1. cubic zinc sulfide, Sc_Zn defect, charge +1, atom: S with 3 Zn at 2.38 Å and 1 Sc at 2.44 Å, 2.4 Å from the defect: PBEsol ΔSCF on r2SCAN geometries (remark: such values missed their lab check, which had only other elements) S 2p binding energy shift with respect to the pristine bulk 0.43 eV
2. monoclinic hafnium oxide, Ca_Hf-S_O, charge +2, on the O site with 3 Hf at 2.04 to 2.14 Å, atom: S with 2 O at 1.65 to 1.67 Å, 4 Hf at 2.46 to 3.24 Å and 1 Ca at 2.82 Å, part of the defect: PBEsol ΔSCF on r2SCAN geometries (remark: such values missed their lab check, which had only other elements) S 2p BE shift referenced to the sulfur-on-oxygen defect with charge 0 4.72 eV